compound, space group, theory, result
Cr2Ta, No. 227, r2SCAN meta-GGA, colour CIELAB (L*) 85; colour CIELAB (a*) -1; colour CIELAB (b*) 0.00; colour CIELAB (C*) 1
AgSe4Sn3, No. 139, r²SCAN+rVV10, states at the Fermi level 0.35 per eV per atom
KCuPdSe5, P21/m, r²SCAN shifted to the HSE06 gap, calculated onset above band gap 0.10 eV; onset of direct absorption at 10 per μm 2.05 eV; direct absorption at 589 nm 13 per μm; efficiency of an ideal solar cell 0.5 μm thick by direct absorption 23.5 %
Sc4Ni2CuAg, R-3m, r2SCAN meta-GGA, nearest neighbours (Sc–Cu) 2.72 Å; nearest neighbours (Sc–Ni) 2.73 Å; nearest neighbours (Sc–Ag) 2.83 Å
CdK2Rb2Sb2, No. 166, r²SCAN+rVV10, field gradient Vzz (Rb) 0.94 ×10²¹ V/m²; field gradient's asymmetry (Rb) 0.00; quadrupole coupling size (Rb) 3.03 MHz; highest NQR line (Rb) 1.51 MHz; field gradient Vzz (K) 2.70 ×10²¹ V/m²; field gradient's asymmetry (K) 0.00
CFe2Si2Sr2, No. 12, r2SCAN meta-GGA, states at the Fermi level per eV per atom of its element (Sr 4d) 0.29; states at the Fermi level per eV per atom of its element (Fe 3d) 1.01; states at the Fermi level per eV per atom of its element (Si 3p) 0.27; states at the Fermi level per eV per atom of its element (C 2p) 0.18
Br6KNaNb, No. 163, r²SCAN+rVV10 shifted to the HSE06 gap, calculated onset above band gap 0.19 eV; onset of direct absorption at 10 per μm 3.53 eV; direct absorption at 589 nm 0.00 per μm; efficiency of an ideal solar cell 0.5 μm thick by direct absorption 10.4 %
Cl4Cs2F2W, No. 12, r²SCAN+U+rVV10, formation energy -2.15 eV per atom
Ag2HgRhF8, P2/m, HSE06 hybrid DFT, calculated least direct gap 0.30 eV
C8H6O5Zn, No. 29, r²SCAN + SOC, valence spin splitting 0.00 meV; conduction spin splitting 0.00 meV
Sr2Ca6P, Fm-3m, r2SCAN meta-GGA, "electrons per atom (filled shells, P 3p) 5.0; band centre from the Fermi level (filled shells, P 3p) -2.93 eV"
AgBi2NpO8, No. 2, r2SCAN meta-GGA, "electrons per atom (filled shells, Np 6d) 1.7; band centre from the valence band top (filled shells, Np 6d) -4.15 eV; electrons per atom (filled shells, Np 5f) 3.6; band centre from the valence band top (filled shells, Np 5f) -2.55 eV; electrons per atom (filled shells, O 2p) 4.7; band centre from the valence band top (filled shells, O 2p) -2.89 eV"